{"compound": "gas-phase ion-pair formation e⁻ + SnEt2Cl2 → SnEt2Cl⁺ + Cl⁻ + e⁻", "method": "r²SCAN-D4//ωB97X-D3(BJ)", "remark": "not checked against measurements", "thermochemical threshold at 0 K [eV]": 7.23}
{"compound": "gas-phase DI channel e⁻ + AlClBr → 2e⁻ + AlBr⁺ + Cl", "method": "ωB97M-V//ωB97X-D3(BJ)", "remark": "not checked against measurements", "thermochemical threshold at 0 K [eV]": 11.97}